Computed values

Crystal & Case & Functional & Zero-point energy correction at the permeation transition state relative to the free gas [eV] \\
\hline
one HF molecule on free-standing monolayer h-BN with a triangular 16-atom hole (ten B and six N) whose 12 rim atoms are replaced by O & the relaxed defect's two sides differ, and one is called the upper & r2SCAN+rVV10 & 0.070 \\